r2SCAN+rVV10 predicts that a-Al0.48Si0.24B0.19Zr0.09Ox (remark: a learned potential made the glass; this method failed its lab check; its conductivities tend to be low) has an Allen–Feldman κ at 600 K of 1.14 W/m-K. r2SCAN+rVV10 predicts that a-As–Sb–Te–Se (28 at.% As, 8 at.% Sb, 40 at.% Te and 24 at.% Se) (remark: a learned potential made the glass; this method failed its lab check; its conductivities tend to be low) has an Allen–Feldman κ at 600 K of 0.138 W/m-K. r2SCAN+rVV10 predicts that a-Ge–Te–Se (6 at.% Ge, 45 at.% Te and 49 at.% Se) (remark: a learned potential made the glass; this method failed its lab check; its conductivities tend to be low) has an Allen–Feldman κ at 100 K of 0.128 W/m-K, an Allen–Feldman κ at 150 K of 0.132 W/m-K, an Allen–Feldman κ at 200 K of 0.134 W/m-K, an Allen–Feldman κ at 250 K of 0.135 W/m-K, an Allen–Feldman κ at 400 K of 0.136 W/m-K and an Allen–Feldman κ at 500 K of 0.136 W/m-K. r2SCAN+rVV10 predicts that a-Al0.45Sr0.33Hf0.22Ox (remark: a learned potential made the glass; this method failed its lab check; its conductivities tend to be low) has an Allen–Feldman κ at 100 K of 0.366 W/m-K, an Allen–Feldman κ at 150 K of 0.496 W/m-K, an Allen–Feldman κ at 200 K of 0.589 W/m-K, an Allen–Feldman κ at 250 K of 0.655 W/m-K, an Allen–Feldman κ at 400 K of 0.765 W/m-K and an Allen–Feldman κ at 500 K of 0.801 W/m-K. r2SCAN+rVV10 gives amorphous In64Sn29Ga7 oxide (remark: a learned potential made the glass; this method failed its lab check; its conductivities tend to be low) an Allen–Feldman κ at 600 K of 0.884 W/m-K. r2SCAN+rVV10 predicts that a-Ge–Te–Se (19 at.% Ge, 26 at.% Te and 55 at.% Se) (remark: a learned potential made the glass; this method failed its lab check; its conductivities tend to be low) has an Allen–Feldman κ at 600 K of 0.129 W/m-K. r2SCAN+rVV10 gives a-Si0.62P0.2Zn0.18Ox (remark: a learned potential made the glass; this method failed its lab check; its conductivities tend to be low) an Allen–Feldman κ at 100 K of 0.406 W/m-K, an Allen–Feldman κ at 150 K of 0.540 W/m-K, an Allen–Feldman κ at 200 K of 0.633 W/m-K, an Allen–Feldman κ at 250 K of 0.700 W/m-K, an Allen–Feldman κ at 400 K of 0.823 W/m-K and an Allen–Feldman κ at 500 K of 0.869 W/m-K. r2SCAN+rVV10 gives a-Bi0.34Ti0.07Te0.59Ox (remark: a learned potential made the glass; this method failed its lab check; its conductivities tend to be low) an Allen–Feldman κ at 100 K of 0.286 W/m-K, an Allen–Feldman κ at 150 K of 0.365 W/m-K, an Allen–Feldman κ at 200 K of 0.421 W/m-K, an Allen–Feldman κ at 250 K of 0.460 W/m-K, an Allen–Feldman κ at 400 K of 0.525 W/m-K and an Allen–Feldman κ at 500 K of 0.545 W/m-K. r2SCAN+rVV10 gives a-In0.73W0.17Al0.1Ox (remark: a learned potential made the glass; this method failed its lab check; its conductivities tend to be low) an Allen–Feldman κ at 100 K of 0.381 W/m-K, an Allen–Feldman κ at 150 K of 0.500 W/m-K, an Allen–Feldman κ at 200 K of 0.583 W/m-K, an Allen–Feldman κ at 250 K of 0.640 W/m-K, an Allen–Feldman κ at 400 K of 0.729 W/m-K and an Allen–Feldman κ at 500 K of 0.757 W/m-K. r2SCAN+rVV10 gives a-Hf0.39Al0.34Si0.27Ox (remark: a learned potential made the glass; this method failed its lab check; its conductivities tend to be low) an Allen–Feldman κ at 100 K of 0.351 W/m-K, an Allen–Feldman κ at 150 K of 0.504 W/m-K, an Allen–Feldman κ at 200 K of 0.622 W/m-K, an Allen–Feldman κ at 250 K of 0.710 W/m-K, an Allen–Feldman κ at 400 K of 0.863 W/m-K and an Allen–Feldman κ at 500 K of 0.915 W/m-K. r2SCAN+rVV10 predicts that a-In0.5Si0.3W0.2Ox (remark: a learned potential made the glass; this method failed its lab check; its conductivities tend to be low) has an Allen–Feldman κ at 600 K of 0.654 W/m-K. r2SCAN+rVV10 predicts that a-Zr-Y-O-N (cation ratio Zr:Y = 64:36, N/(N+O) = 0.5) (remark: a learned potential made the glass; this method failed its lab check; its conductivities tend to be low) has an Allen–Feldman κ at 600 K of 1.06 W/m-K. r2SCAN+rVV10 gives a-Zr-Al-Hf-Y-O-N (cation ratio Zr:Al:Hf:Y = 47:31:11:11, N/(N+O) = 0.45) (remark: a learned potential made the glass; this method failed its lab check; its conductivities tend to be low) an Allen–Feldman κ at 100 K of 0.427 W/m-K, an Allen–Feldman κ at 150 K of 0.611 W/m-K, an Allen–Feldman κ at 200 K of 0.750 W/m-K, an Allen–Feldman κ at 250 K of 0.851 W/m-K, an Allen–Feldman κ at 400 K of 1.02 W/m-K and an Allen–Feldman κ at 500 K of 1.07 W/m-K. r2SCAN+rVV10 gives amorphous La42Ta31Ge27 oxide (remark: a learned potential made the glass; this method failed its lab check; its conductivities tend to be low) an Allen–Feldman κ at 100 K of 0.356 W/m-K, an Allen–Feldman κ at 150 K of 0.464 W/m-K, an Allen–Feldman κ at 200 K of 0.540 W/m-K, an Allen–Feldman κ at 250 K of 0.594 W/m-K, an Allen–Feldman κ at 400 K of 0.682 W/m-K and an Allen–Feldman κ at 500 K of 0.710 W/m-K. r2SCAN+rVV10 gives amorphous Si68Al32 oxide (remark: a learned potential made the glass; this method failed its lab check; its conductivities tend to be low) an Allen–Feldman κ at 600 K of 1.10 W/m-K. r2SCAN+rVV10 gives amorphous indium tin oxide (In0.68Sn0.32O1.66) (remark: a learned potential made the glass; this method failed its lab check; its conductivities tend to be low) an Allen–Feldman κ at 100 K of 0.435 W/m-K, an Allen–Feldman κ at 150 K of 0.573 W/m-K, an Allen–Feldman κ at 200 K of 0.669 W/m-K, an Allen–Feldman κ at 250 K of 0.735 W/m-K, an Allen–Feldman κ at 400 K of 0.836 W/m-K and an Allen–Feldman κ at 500 K of 0.866 W/m-K. r2SCAN+rVV10 predicts that a-Si-O-N (N/(N+O) = 0.69) (remark: a learned potential made the glass; this method failed its lab check; its conductivities tend to be low) has an Allen–Feldman κ at 100 K of 0.456 W/m-K, an Allen–Feldman κ at 150 K of 0.730 W/m-K, an Allen–Feldman κ at 200 K of 0.943 W/m-K, an Allen–Feldman κ at 250 K of 1.10 W/m-K, an Allen–Feldman κ at 400 K of 1.40 W/m-K and an Allen–Feldman κ at 500 K of 1.50 W/m-K. r2SCAN+rVV10 gives a-Ge–Te–Se (6 at.% Ge, 20 at.% Te and 74 at.% Se) (remark: a learned potential made the glass; this method failed its lab check; its conductivities tend to be low) an Allen–Feldman κ at 600 K of 0.138 W/m-K. r2SCAN+rVV10 predicts that a-SiNH (atomic ratio Si:N:H = 40:35:25, ρ = 2.355 g/cm³) (remark: a learned potential made the glass; this method failed its lab check; its conductivities tend to be low) has an Allen–Feldman κ at 100 K of 0.360 W/m-K, an Allen–Feldman κ at 150 K of 0.541 W/m-K, an Allen–Feldman κ at 200 K of 0.676 W/m-K, an Allen–Feldman κ at 250 K of 0.776 W/m-K, an Allen–Feldman κ at 400 K of 0.957 W/m-K and an Allen–Feldman κ at 500 K of 1.02 W/m-K. r2SCAN+rVV10 gives amorphous Sb23Te39Se38 (remark: a learned potential made the glass; this method failed its lab check; its conductivities tend to be low) an Allen–Feldman κ at 100 K of 0.140 W/m-K, an Allen–Feldman κ at 150 K of 0.146 W/m-K, an Allen–Feldman κ at 200 K of 0.149 W/m-K, an Allen–Feldman κ at 250 K of 0.150 W/m-K, an Allen–Feldman κ at 400 K of 0.151 W/m-K and an Allen–Feldman κ at 500 K of 0.151 W/m-K. r2SCAN+rVV10 gives a-As–Te–Se (13 at.% As, 39 at.% Te and 48 at.% Se) (remark: a learned potential made the glass; this method failed its lab check; its conductivities tend to be low) an Allen–Feldman κ at 600 K of 0.144 W/m-K. r2SCAN+rVV10 predicts that a-SiNH (atomic ratio Si:N:H = 30:39:31, ρ = 2.412 g/cm³) (remark: a learned potential made the glass; this method failed its lab check; its conductivities tend to be low) has an Allen–Feldman κ at 100 K of 0.374 W/m-K, an Allen–Feldman κ at 150 K of 0.570 W/m-K, an Allen–Feldman κ at 200 K of 0.718 W/m-K, an Allen–Feldman κ at 250 K of 0.831 W/m-K, an Allen–Feldman κ at 400 K of 1.04 W/m-K and an Allen–Feldman κ at 500 K of 1.11 W/m-K. r2SCAN+rVV10 gives amorphous Al53B40Si7 oxide (remark: a learned potential made the glass; this method failed its lab check; its conductivities tend to be low) an Allen–Feldman κ at 100 K of 0.425 W/m-K, an Allen–Feldman κ at 150 K of 0.624 W/m-K, an Allen–Feldman κ at 200 K of 0.772 W/m-K, an Allen–Feldman κ at 250 K of 0.881 W/m-K, an Allen–Feldman κ at 400 K of 1.07 W/m-K and an Allen–Feldman κ at 500 K of 1.14 W/m-K. r2SCAN+rVV10 gives a-Ge–Te–Se (24 at.% Ge, 21 at.% Te and 55 at.% Se) (remark: a learned potential made the glass; this method failed its lab check; its conductivities tend to be low) an Allen–Feldman κ at 100 K of 0.119 W/m-K, an Allen–Feldman κ at 150 K of 0.125 W/m-K, an Allen–Feldman κ at 200 K of 0.128 W/m-K, an Allen–Feldman κ at 250 K of 0.129 W/m-K, an Allen–Feldman κ at 400 K of 0.131 W/m-K and an Allen–Feldman κ at 500 K of 0.132 W/m-K.